Simulation summary

crystal & symmetry & theory & remark & net magnetization [μ_B/atom] \\
\hline
Ba2Ag2ZnO2Se2 & Cmce & r²SCAN & - & 0.0 \\
CuMg8Ni15O24 & Cm & r2SCAN+U & the magnetic order is undecided & 0.0 \\
2H-NbSe2 & P63/mmc & r2SCAN+rVV10 & the magnetic order is undecided & 0.3 \\
TaZn2Ga & I4/mmm & r²SCAN & - & 0.0 \\